Calculated properties

Task: estimate the MACE-MPA-0 (machine-learned potential) result for tetragonal Ti6IrCo (space group I4/mmm) (shear strain of +4.5% between the [110] and [001] directions).
Answer: ΔE vs. the undeformed cell 7.320 meV/atom and shear component of the stress tensor 3.354 GPa

Task: estimate the MACE-MPA-0 (machine-learned potential) result for tetragonal IrPtNi2Al4 (space group I4mm) (+1.5% uniaxial deformation along [110]).
Answer: ΔE vs. the undeformed cell 0.506 meV/atom and applied uniaxial stress (σ > 0 for tension) 0.738 GPa

Q: What does DFT (r2SCAN) give for cubic MgZnSc4Se8 (space group F-43m) (+0.5% equibiaxial strain in (001))?
A: The ΔE vs. the undeformed cell is 0.257 meV/atom and the average in-plane stress (σ_xx + σ_yy)/2 (tensile > 0) is 0.393 GPa.

Q: What does DFT (r2SCAN) give for tetragonal Zr2CrAg (space group P4/mmm) (+2% equibiaxial strain in (001)) (remark: doubtful)?
A: The ΔE vs. the undeformed cell is 4.417 meV/atom.

Task: estimate the GFN1-xTB (tight binding) result for trigonal GeSi5 (space group P-3m1) (-2% uniaxial deformation along [0001]).
Answer: ΔE vs. the undeformed cell 3.930 meV/atom and applied uniaxial stress (σ > 0 for tension) -2.816 GPa

Q: What does DFT-PBEsol give for monoclinic SnSi4Ge4C (space group Cm) (+0.75% equibiaxial strain in (100))?
A: The ΔE vs. the undeformed cell is 1.209 meV/atom and the average in-plane stress (σ_xx + σ_yy)/2 (tensile > 0) is 1.302 GPa.

Q: What does MACE-MPA-0+D3(BJ) (machine-learned potential) give for Li2PtH6 (space group Fm-3m) (-2% uniaxial strain along [110])?
A: The ΔE vs. the undeformed cell is 0.676 meV/atom and the applied uniaxial stress (σ > 0 for tension) is -1.371 GPa.

Q: What does DFT (r2SCAN) give for corundum-type In2O3 (space group R-3c) (+1.5% shear strain between [0001] and [1-100])?
A: The ΔE vs. the undeformed cell is 0.649 meV/atom and the shear component of the stress tensor is 0.991 GPa.